HgCd₄Te₅ (space group R3m) by r2SCAN+rVV10 and r2SCAN → position of the strongest infrared absorption band 141 cm^-1, IIR of the strongest band 505 km/mol, total intensity of the IR-active modes 1288 km/mol, max. polar LO freq. 164 cm^-1
TlVO₂(SO₄)·3H₂O (space group P2₁) by DFT-r2SCAN → elastic modulus c44 12.6 GPa, elastic modulus c55 16.5 GPa, elastic modulus c66 15.5 GPa, elastic modulus c15 -4.8 GPa, elastic modulus c25 -3.2 GPa, elastic modulus c35 3.6 GPa